HSE06 gives a substitutional cadmium dopant (CdGe) in diamond-cubic germanium (at the measured lattice, charge 0, spin 1, about C3v symmetry, nucleus: Ge with 4 Ge at 2.45 Å, 6.12 Å from the atom with the most spin, mean of 6 alike) (remark: probably depends on the cell's size; sensitive to the k-mesh; the isotropic part lacks core polarization) an isotropic ⁷³Ge hyperfine coupling a of -0.14 MHz and an axial ⁷³Ge hyperfine coupling b (A∥ = a + 2b) of -0.61 MHz.